Calculated properties

Ir2Ta3V (Fmm2, orthorhombic) was studied in HISS, where its density of states within about 0.2 eV of the Fermi energy equals 0.557 states/eV per atom.